Q: What does HSE06@PBE give for N_O (site 2 of 2) in magnesium orthosilicate (P3̄m1, trigonal) (12.5% N-doped)?
A: The computed widest gap in the density of states around E_F is 2.699 eV, the computed electronic gap between occupied and empty levels is 2.246 eV, the total spin magnetic moment of the cell is 1 Bohr magnetons and the max. atomic spin moment m_s is 0.267 Bohr magnetons.
Experimentally, undoped Mg2SiO4 (forsterite, Pnma) has a band gap of 8.4 eV (single crystal).

Q: What does PW91 give for Ge_Ga in In₂GaP₃ (I4̄m2, tetragonal) ((001) biaxial strain ε_∥ = -1% (ordered-cell indexing), 1 of 5 sublattice sites) (remark: doubtful: it includes the strain energy of another functional's geometry)?
A: The substitution energy is 1.55 eV.

Task: estimate the HSE06@PBE result for the (001) surface of Na2S (Pnma) (16.6 Å film).
Answer: computed smallest direct gap 2.905 eV

Q: What does r²SCAN give for Mg2TiSn3O10 (Cm) (remark: doubtful)?
A: The directional harmonic mean hole mass ⟨1/m_h*⟩⁻¹ is 2.761 m₀.

Task: estimate the GGA-PBEsol result for Si_Al (4-fold site) in BaAl₄ (I4/mmm, tetragonal) (5% Si-doped).
Answer: electronic density of states near the Fermi level (within about 0.4 eV) 0.295 states/eV per atom

Q: What does r²SCAN give for Bi₅Si₃ (Pm3̄m, cubic) (remark: doubtful)?
A: The electronic density of states near the Fermi level (within about 0.4 eV) is 0.466 states/eV per atom.

Q: What does GGA-PBE give for F substituting for O (next to 2 Mn) in Ba2MnFeO6 (P4/mmm) (16.7% F)?
A: The electronic density of states near the Fermi level (within about 0.4 eV) is 0.244 states/eV per atom, the spin polarisation near the Fermi level is 8.74 %, the total spin magnetic moment of the cell is 7.555 Bohr magnetons and the max. atomic spin moment m_s is 3.002 Bohr magnetons.

Task: estimate the MS2 result for the (001) surface of Ga2Al2GeO8 (C2/m) (15.2 Å film).
Answer: computed bandgap 1.78 eV

Q: What does GGA-PBE give for V_Cu⁰ (next to 1 As, 4 Cu and 4 Sb) in Cu₄SbAs (P4mm, tetragonal) (24-atom simulation cell)?
A: The electronic density of states near the Fermi level (within about 0.4 eV) is 0.340 states/eV per atom.

Task: estimate the rVV10 result for V_Te⁰ (site 1 of 2) in Zr₃Se₄Te₂ (P3m1, trigonal) (36-atom cell, μ_i = μ_i(pure element)).
Answer: ΔE_f 2.77 eV

Q: What does GGA-PBE give for Tl₂ScAlF₈ (I4/mmm, tetragonal) (remark: doubtful)?
A: The m_e* is 0.53 m₀.

Q: What does vdW-DF give for silicon carbide(112̄0) surface (P6̄m2, hexagonal) (d_slab = 6.2 Å) (remark: doubtful: it includes the strain energy of another functional's geometry)?
A: The surface energy σ is 1.89 J/m^2.
As measured, SiC (hexagonal, P63mc) has a mean surface energy of 3 J/m².